r²SCAN+SOC run on monoclinic Zr3Hf4N7 (space group C2/m) finished: N(E) within ~0.4 eV of E_F = 0.311 states/eV per atom
TM run on tetragonal Cu4CsSe3 (space group P4/mmm), neutral Se-site vacancy (8-fold site), 32-site supercell finished: N(E) within ~0.4 eV of E_F = 0.595 states/eV per atom
optB88-vdW run on trigonal NiRu2Ba3O9 (space group P-3m1), Mn on the Ru site, substitution level 1/4 (remark: not the ground state) finished: N(E) within ~0.4 eV of E_F = 0.450 states/eV per atom, spin polarization P close to the Fermi level = 29.66 %, net μ_spin per cell = 14.1 μ_B, largest single-site spin moment (m_max) = 2.562 μ_B
AM05 run on Y5Si3 (space group P63/mcm), Ir substituting for Si, 1 in 12 finished: N(E) within ~0.4 eV of E_F = 0.724 states/eV per atom
LDA run on hexagonal AuNb4SiC2 (space group P-6m2), neutral Si-site vacancy, 32-site supercell finished: N(E) within ~0.4 eV of E_F = 0.498 states/eV per atom
vdW-DF2 run on Ca2PdCu4Ge3 (space group P-4m2) finished: N(E) within ~0.4 eV of E_F = 0.403 states/eV per atom
HSE06 run on rhombohedral Zn2AgBa (space group R-3m) finished: N(E) within ~0.4 eV of E_F = 0.558 states/eV per atom
PBEsol run on Ta5Ti2C7 (space group R-3m), Zr substituting for Ti, 25% Zr finished: N(E) within ~0.4 eV of E_F = 0.293 states/eV per atom
r2SCAN run on Zr4GeSi (space group P4/mcc), neutral H interstitial, 24-atom cell finished: N(E) within ~0.4 eV of E_F = 0.455 states/eV per atom
PBEsol run on rhombohedral SnIn2CuAu2 (space group R3m), neutral O in an interstitial position, 24-site supercell finished: N(E) within ~0.4 eV of E_F = 0.360 states/eV per atom
rev-vdW-DF2 run on rhombohedral WSiC2 (space group R3m) finished: N(E) within ~0.4 eV of E_F = 0.414 states/eV per atom
r²SCAN+D3(BJ) run on trigonal Ti4Si2CN (space group P-3m1), neutral antisite N on the C sublattice, 32-site supercell finished: N(E) within ~0.4 eV of E_F = 0.383 states/eV per atom
r²SCAN+SOC run on Nb4Ru4C3N (space group I4mm) finished: N(E) within ~0.4 eV of E_F = 0.604 states/eV per atom
r2SCAN run on trigonal WNb3CN3 (space group P3m1) finished: N(E) within ~0.4 eV of E_F = 0.159 states/eV per atom
r²SCAN+rVV10 run on rhombohedral PtTe (space group R-3m), Re on the Pt site, substitution level 1/14 finished: N(E) within ~0.4 eV of E_F = 0.453 states/eV per atom
rSCAN run on trigonal RhRu (space group P-3m1), Pt on the Rh site (next to 12 Rh), 25% Pt substitution finished: N(E) within ~0.4 eV of E_F = 1.185 states/eV per atom
HSEsol run on Au3Ag5In4 (space group P3m1), neutral In-on-Ag antisite (next to 12 Ag), 48-atom cell finished: N(E) within ~0.4 eV of E_F = 0.273 states/eV per atom
PBEsol run on tetragonal InRu3Sc4 (space group P4/mmm) finished: N(E) within ~0.4 eV of E_F = 0.523 states/eV per atom
HSE06 run on cubic Hf4BN3 (space group Pm-3m), neutral Hf-site vacancy (next to 6 N), 32-site supercell finished: N(E) within ~0.4 eV of E_F = 0.179 states/eV per atom
r2SCAN run on Mn7CdO12 (space group Im-3), neutral Mn vacancy (6-fold site), 40-atom cell finished: N(E) within ~0.4 eV of E_F = 0.133 states/eV per atom, spin polarization P close to the Fermi level = 99.99 %, net μ_spin per cell = 47 μ_B, largest single-site spin moment (m_max) = 3.442 μ_B
r2SCAN run on monoclinic Zn5PtY2 (space group P21/m), neutral Zn-site vacancy (7-fold site), 32-site supercell finished: N(E) within ~0.4 eV of E_F = 0.493 states/eV per atom
PBEsol run on monoclinic W3O8 (space group P2/c), Mo on the W site (site 1 of 2), substitution level 1/12 finished: N(E) within ~0.4 eV of E_F = 0.384 states/eV per atom, spin polarization P close to the Fermi level = -4.36 %, net μ_spin per cell = 1.188 μ_B, largest single-site spin moment (m_max) = 0.851 μ_B
HSE06 run on orthorhombic Cu2CaO3 (space group Pmmn) finished: N(E) within ~0.4 eV of E_F = 0.183 states/eV per atom
r2SCAN run on hexagonal Cu4PtSr (space group P-6m2), Ni on the Cu site (6-fold site), substitution level 1/24 finished: N(E) within ~0.4 eV of E_F = 0.306 states/eV per atom
HSE06 run on Nb4GaTe6Se2 (space group Imm2), neutral Nb vacancy (next to 3 Nb, 1 Se and 5 Te), 26-atom cell finished: N(E) within ~0.4 eV of E_F = 0.383 states/eV per atom
PBEsol run on tetragonal NiPtCo4Fe6 (space group P4mm), Al on the Co site (site 3 of 4), 25% Al substitution finished: N(E) within ~0.4 eV of E_F = 0.870 states/eV per atom, spin polarization P close to the Fermi level = -52.61 %, net μ_spin per cell = 21 μ_B, largest single-site spin moment (m_max) = 2.835 μ_B
r²SCAN+rVV10 run on cubic Ir7Cr (space group Fm-3m), Ni on the Cr site, substitution level 1/4 (remark: doubtful) finished: N(E) within ~0.4 eV of E_F = 0.810 states/eV per atom, spin polarization P close to the Fermi level = 14.33 %, net μ_spin per cell = 4.419 μ_B, largest single-site spin moment (m_max) = 2.637 μ_B
PBEsol run on rhombohedral Co2IrSc4 (space group R-3m), Al on the Co site, substitution level 1/8 finished: N(E) within ~0.4 eV of E_F = 0.604 states/eV per atom
optPBE-vdW run on AlB2-type CrB2 (space group P6/mmm), Sb substituting for Cr, 1 in 8 finished: N(E) within ~0.4 eV of E_F = 0.598 states/eV per atom, spin polarization P close to the Fermi level = 34.25 %, net μ_spin per cell = 11.98 μ_B, largest single-site spin moment (m_max) = 2.011 μ_B
rev-vdW-DF2 run on CrPt2Al4 (space group C2/m), Ge substituting for Al (11-fold site), 1 in 24 finished: N(E) within ~0.4 eV of E_F = 0.271 states/eV per atom, spin polarization P close to the Fermi level = 2.41 %, net μ_spin per cell = 0.108 μ_B, largest single-site spin moment (m_max) = 2.797 μ_B
HSE12s run on trigonal Ti4CP2N (space group P-3m1) finished: N(E) within ~0.4 eV of E_F = 0.321 states/eV per atom
HSE06+D3(BJ) run on 1T-TaS2, Pb on the Ta site, 5.56% Pb substitution (remark: doubtful: the cells may differ in a second way, such as a distortion that only some of them made, so their differences needn't come from the stated change) finished: N(E) within ~0.4 eV of E_F = 0.284 states/eV per atom